First-principles data

[r2SCAN meta-GGA] Sr2GeO4 (strontium orthogermanate) (space group P21/m, #11): energy above hull = 71 meV/atom, cohesive energy = 5.37 eV/atom, density = 4.70 g/cm³
[r2SCAN+rVV10] NaCdSe (space group P-1, #2): mean electron mass = 0.43 electron masses
[r2SCAN+U] MnInVF6 (space group C2): log moment slope with log volume = 0.00, hydrostatic bulk modulus = 29.1 GPa
[HSE06 hybrid DFT] AgHgCl (space group Pmn21, #31): calculated band gap = 0.31 eV
[r2SCAN meta-GGA] Na2SO4 (space group Cmcm): mean Bader charge (Na) = 0.90 e, mean Bader charge (S) = 4.07 e, mean Bader charge (O) = -1.47 e
[r2SCAN meta-GGA] Zr2Ni9Sn (space group P4/mmm, #123): electrons per atom (filled shells, Sn 5p) = 3.0, band centre from the Fermi level (filled shells, Sn 5p) = -4.73 eV
[r2SCAN+rVV10] C10H17NO6 (space group P21, #4): electron mass (at 14° from [101]) = 34 m_e, electron mass (along b) = 36 m_e
[r2SCAN+rVV10 shifted to the HSE06 gap] SnSe2 (tin diselenide) (space group R-3m, #166): refractive index at 589 nm (across c) = 3.33, refractive index at 589 nm (along c) = 3.17 [lab value: SnSe2 (P-3m1): refractive index 3.26 (in the basal plane), refractive index 2.88 (along c)]
[r2SCAN meta-GGA] La3Pt4Ga7 (space group C2/m, #12): states at the Fermi level = 0.50 per eV per atom
[r2SCAN+U] BaLaMnSnO6 (space group Cm, #8): Curie temperature = 38 K, mean field temperature = 53 K, Curie Weiss temperature = 53 K, magnon bandwidth = 14 meV, spin wave stiffness = 31 meV Å², exchange stiffness = 0.37 pJ/m
[HSE06 hybrid DFT] TaFe4Ga (space group F-43m): calculated band gap = 0.00 eV
[r2SCAN meta-GGA] MgCuP (space group P4/nmm): mean electron mass = 0.49 electron masses